Simulation summary

| compound | space group | case | functional | remark | ⁹⁵Mo Fermi-contact hyperfine constant [MHz] | molybdenum-95 axial hyperfine coupling b (A∥ = a + 2b) [MHz] |
|---|---|---|---|---|---|---|
| bixbyite diindium trioxide | - | defect pair of Al substituting for In and Mo substituting for In, charge +2, spin 1/2, on the In site with 6 O at a mean 2.18 Å and the In site with 6 O at a mean 2.19 Å, about C1 symmetry, nucleus: Mo with 6 O at 1.81 to 2.24 Å, part of the defect and with the most spin | PBEsol on HSE06 geometries | transition-metal guests' couplings missed their lab check; the orbital term is left out, and may be large | 50.7 | 28.0 |
| 3C-carborundum | F4̄3m | Mo substituting for Si, 3C polytype, charge +1, spin 1/2, about D2d symmetry, nucleus: Mo with 4 C at 1.98 Å, part of the defect and with the most spin | HSE06 | transition-metal guests' couplings missed their lab check; the orbital term is left out, and may be large | 55.5 | 27.6 |